Calculated properties

We ran RPBE//rev-vdW-DF2 on the reaction Ru(C6H6)(chd)* → Ru(chd)* + C6H6* on Ru(0001) precovered with 7.5 O per nm² (1.59 nm² cell, chd: 1,3-cyclohexadiene) (remark: the clean surface's value is doubtful; DFT didn't follow the whole path; the saddle is mainly another motion than the bond's breaking) and found that its ΔΔE_TS (covered − clean, each vs. gas phase) is 0.39 eV.
When the reaction Rh(acac)3* → Rh(acac)2* + acac* on Rh(111) precovered with 2.5 CH3 per nm² (1.57 nm² cell, acac: acetylacetonate) is calculated with r2SCAN+rVV10//rev-vdW-DF2 (remark: the same calculation in rev-vdW-DF2 missed its lab check on clean surfaces' barriers; the layer rearranges into a higher form than its reference, and a lower one may exist; the search may have missed a lower arrangement of the layer; DFT didn't follow the whole path; the saddle is mainly another motion than the bond's breaking; the slab's lower magnetic state isn't used; the clean surface's value is doubtful), the ΔΔE_TS (covered − clean, each vs. gas phase) is 0.65 eV.
When O2* dissociation to 2 O* on the Ir(111) surface covered with 1.2 EtCp per nm² (supercell area of 1.61 nm²) is calculated with rev-vdW-DF2 (remark: this method missed its lab check on clean surfaces' barriers; the clean surface's cell may differ in width), the ΔΔE_TS (covered − clean, each vs. gas phase) is -0.01 eV.
We ran r2SCAN+rVV10//rev-vdW-DF2 on MoF6* + B* → MoF5* + BF* on Mo(110) (23.2 B/nm² precoverage) (supercell area of 1.12 nm²) (remark: the same calculation in rev-vdW-DF2 missed its lab check on clean surfaces' barriers; only an estimate, as no saddle converged; it binds differently on the clean surface; the top lies below the separated reactants or products) and found that its ΔΔE_TS (covered − clean, each vs. gas phase) is 0.64 eV.